HSE06 run on Sr3In2P4 (space group #58), P_i center finished: (+/0) level relative to the valence band maximum = 0.48 eV, (+/0) level's depth below the conduction band minimum = 0.85 eV, (0/-) level relative to the valence band maximum = 0.90 eV, (0/-) level's depth below the conduction band minimum = 0.43 eV
r²SCAN run on EuDyCuS3 (space group #62), (0 0 1) face, outermost layer a half-occupied layer of Eu, subsurface S (remark: 4f moments left out) finished: atom-projected moment m of the Eu atoms closest to the surface = 6.83 μ_B
HSE06 run on Ba2NiF6 (space group #139), (0 0 1) face, outermost layer a half-occupied layer of Ba, subsurface 2 F, from the bulk band edges finished: ionisation energy = 4.5 eV
r²SCAN with HSE06 band edges run on Li3NbO4 (lithium orthoniobate) (space group #13), Va_O center, site 4g at 0.26 0.14 0.02 finished: number of unpaired electrons in the +2 charge state = 0.00, number of unpaired electrons in the +1 charge state = 1, number of unpaired electrons in the 0 charge state = 0.00
HSE06 run on alpha-quartz SiO2 (space group P3221), Mg on Si's site next to Sn on Si's site (remark: the host may rearrange around Mg_Si–Sn_Si(0)) finished: net spin moment at charge 0 = 0 μ_B
r²SCAN run on monoclinic hafnia, (Zr_Hf + S_O) complex finished: (4+/2+) level relative to the valence band maximum = 0.64 eV, (2+/0) level relative to the valence band maximum = 1.23 eV, (0/-) level relative to the valence band maximum = 4.50 eV
r²SCAN run on Co3Ni (space group #221), (1 1 0) face, outermost layer 2 Co, subsurface CoNi finished: work function Φ = 4.4 eV
r²SCAN run on HfV2Ga4 (space group I4/mmm), (101) surface, ending in 2 Ga over V finished: direction-averaged surface stress (tensile positive) = 2.2 N/m
r²SCAN+rVV10 run on NH4AlF4 (ammonium tetrafluoroaluminate) (space group #135), (0 0 1) face, outermost layer a half-occupied layer of H, subsurface a half-occupied layer of N, a half-occupied layer of H and F, from the bulk band edges finished: EA = -1.5 eV
HSE06 run on SrCa5O6 (space group C2/m), F on O's site, site 8j at 0.24 0.33 0.75 finished: (+/0) level relative to the valence band maximum = 5.16 eV, (+/0) level's depth below the conduction band minimum = 0.03 eV
HSE06 run on olivine-type calcium thiosilicate, (1 2 1) face, outermost layer S, subsurface 2 S, from the bulk band edges finished: ionisation energy = 6.9 eV
r²SCAN+rVV10 with HSE06 band edges run on 3R-tungsten diselenide, Ta_W center, in the growth that favours it most finished: formation energy for EF in the middle of the band gap = -0.51 eV
r²SCAN run on Nd2Zn6Ge3 (space group #189), (11-21) face, outermost layer Zn, subsurface Ge and, on the other side, outermost layer 4 Zn, subsurface Zn finished: average surface formation energy = 1.00 J/m^2, mean tensile surface stress averaged over in-plane directions = 1.0 N/m
r²SCAN with HSE06 band edges run on Ba4Nb2O9 (space group #176), K_Ba center, site 4f at 1/3 2/3 0.14, in the growth that favours it most (remark: further charges may be stable) finished: formation energy E_f of the defect with charge +1 for a Fermi level at the top of the valence band = 0.02 eV, formation energy E_f of the defect with charge 0 for a Fermi level at the top of the valence band = 1.19 eV, formation energy E_f of the defect with charge -1 for a Fermi level at the top of the valence band = 2.24 eV
r²SCAN run on Ta3S2 (space group #39) finished: electronic density of states N(EF) with SO coupling = 0.07 per eV per atom, atomisation energy per atom including spin-orbit effects = 6.56 eV per atom
HSE06 run on NiCo2O6 (space group #64) finished: computed band gap of the monolayer = 2.54 eV
HSE06 run on Sb2S3 (space group P21/m), (011) surface, ending in S over S and S, from the bulk band edges finished: ionisation energy = 5.9 eV
r²SCAN run on YBiO4 (space group #15) finished: dNN(Bi–O) = 2.03 Å, dNN(Y–O) = 2.28 Å
r²SCAN with HSE06 band edges run on Lu3Ga5O12 (lutetium gallium garnet) (space group #230), O_i center finished: zero-phonon energy for hole capture at a centre of charge -2 = 3.18 eV, reorganisation energy λ for hole capture by a centre of charge -2 = 1.43 eV, mean phonon energy ħω for hole capture at q = -2 = 34 meV, lower bound on the Huang–Rhys factor S for hole capture in charge state -2 = 41.9, classical hole capture barrier from the configuration coordinate diagram (initial charge -2) = 0.54 eV, luminescence band maximum for radiative capture of a hole by the defect with charge -2 = 1.75 eV
r²SCAN+rVV10 run on anorpiment (arsenic(III) sulfide) (space group #2), neutral Va_S center, site 2i at 0.1 0.08 0.12, S-rich finished: defect formation energy = 0.9 eV
r²SCAN+U run on Fe0.75Sc0.25F3 (space group R-3c), random alloy finished: enthalpy of formation = -3.0 eV per atom
r²SCAN with HSE06 band edges run on NASICON-type NaSn2(PO4)3 (space group #167), Al_Sn center, in the growth that favours it most (remark: further charges may be stable) finished: formation energy E_f of the defect with charge 0 for a Fermi level at the top of the valence band = 1.29 eV, formation energy E_f of the defect with charge -1 for a Fermi level at the top of the valence band = 3.04 eV
r²SCAN run on Sc4HfAg3 (space group P4/mmm), (001) surface, ending in Sc over Ag and Sc finished: work function Φ = 3.4 eV
HSE06 run on Gd0.5La1.5Sn2O7 (space group #227), chemically disordered alloy finished: computed energy gap = 4.4 eV
r²SCAN run on La2AuGaAl6 (space group P4mm), (001) surface, ending in half a plane of La over Al finished: work function Φ = 3.0 eV
r²SCAN run on HfFe4Al8 (space group #139), (1 1 0) face, outermost layer a half-occupied layer of Fe, subsurface 2 Al finished: direction-averaged surface stress (tensile positive) = 0.9 N/m
r²SCAN+U run on Sr3Ni2O6 (space group R-3c), (11-20) surface, ending in 2 Sr over 2 O, from the bulk band edges finished: ionisation energy = 3.4 eV
r²SCAN run on Zr2Si (space group I4/mcm), Si and Zr on each other's sites, charge: 0 finished: energy required to interchange two atoms on nearby lattice sites = 4.31 eV
r²SCAN on a learned potential's paths run on hexagonal lithium peroxide, migration of the Li interstitial, ion charge: 1, path: the easiest finished: activation barrier for hopping = 0.42 eV
r²SCAN+rVV10 with HSE06 band edges run on Tl2GeSe3 (space group P-1), Ge vacancy, in the growth that favours it most (remark: further charges may be stable) finished: formation energy E_f of the defect with charge +2 for a Fermi level at the top of the valence band = 0.71 eV, formation energy E_f of the defect with charge +1 for a Fermi level at the top of the valence band = 0.86 eV, formation energy E_f of the defect with charge 0 for a Fermi level at the top of the valence band = 0.97 eV, formation energy E_f of the defect with charge -1 for a Fermi level at the top of the valence band = 2.15 eV, formation energy E_f of the defect with charge -2 for a Fermi level at the top of the valence band = 2.67 eV, formation energy E_f of the defect with charge -4 for a Fermi level at the top of the valence band = 4.90 eV
r²SCAN run on ZrCo3B2 (space group #166), (10-11) face, outermost layer a half-occupied layer of Co, subsurface 2 B finished: perpendicular relaxation of the outermost cobalt atoms away from the slab's central plane = -0.26 Å
r²SCAN run on Ba2ZnO2F2 (space group I4/mmm), (105) surface, ending in half a plane of O over BaF finished: perpendicular relaxation of the outermost oxygen atoms away from the slab's central plane = -0.18 Å